gaseous GaCl(NH2)2, name: diamidochlorogallium by CCSD(T)//ωB97X-D3(BJ) (remark: not checked against measurements) -> adiabatic ionization energy 9.38 eV, adiabatic electron affinity 0.39 eV, anion vertical detachment energy 1.80 eV
gaseous Ru(Me-amd)2, name: bis(N,N'-dimethylacetamidinato)ruthenium by PBE0-D3(BJ)//ωB97X-D3(BJ) (remark: not checked against measurements; a ground state's spin is unsure) -> adiabatic ionization energy 6.00 eV
gaseous Co(C2H4), name: (ethylene)cobalt by ωB97M-V//ωB97X-D3(BJ) (remark: not checked against measurements; a ground state's spin is unsure; spin-contaminated) -> adiabatic ionization energy 5.99 eV, vertical electron affinity 0.30 eV, adiabatic electron affinity 0.38 eV, anion vertical detachment energy 0.35 eV
gaseous CCl, name: chloromethylidyne radical by B2GP-PLYP-D3(BJ)//ωB97X-D3(BJ) -> adiabatic ionization energy 8.89 eV, adiabatic electron affinity 1.18 eV
gaseous SeMe2, name: dimethylselenium by ωB97M-V//ωB97X-D3(BJ) (remark: not checked against measurements) -> adiabatic ionization energy 8.22 eV
gaseous LaI2, name: lanthanum diiodide by B2GP-PLYP-D3(BJ)//ωB97X-D3(BJ) (remark: not checked against measurements) -> adiabatic ionization energy 5.88 eV, adiabatic electron affinity 1.49 eV
gaseous Ru(EtCp)Et(CO)2, name: dicarbonyl(ethyl)(ethylcyclopentadienyl)ruthenium by B2GP-PLYP-D3(BJ)//ωB97X-D3(BJ) (remark: not checked against measurements) -> adiabatic ionization energy 7.62 eV, adiabatic electron affinity 0.11 eV, anion vertical detachment energy 0.98 eV
gaseous SF5Br, name: bromopentafluorosulfur by ωB97M-V//ωB97X-D3(BJ) -> adiabatic ionization energy 10.97 eV
gaseous SiF(OtBu), name: (tert-butoxo)fluorosilicon by ωB97M-V//ωB97X-D3(BJ) (remark: not checked against measurements) -> adiabatic ionization energy 9.12 eV
gaseous SbH2(NEtMe), name: (ethylmethylamido)dihydridoantimony by PBE0-D3(BJ)//ωB97X-D3(BJ) (remark: not checked against measurements; the ion is at best metastable) -> adiabatic ionization energy 7.33 eV, adiabatic electron affinity -0.15 eV, anion vertical detachment energy 1.04 eV
gaseous Ru(CO)3(CNMe), name: tricarbonyl(methyl isocyanide)ruthenium by B2GP-PLYP-D3(BJ)//ωB97X-D3(BJ) (remark: not checked against measurements) -> adiabatic ionization energy 7.00 eV, vertical electron affinity 0.77 eV, adiabatic electron affinity 1.35 eV, anion vertical detachment energy 2.10 eV
gaseous MnMe, name: methylmanganese by CCSD(T)//ωB97X-D3(BJ) (remark: not checked against measurements; a ground state's spin is unsure) -> adiabatic ionization energy 6.66 eV, vertical electron affinity 0.86 eV, adiabatic electron affinity 0.89 eV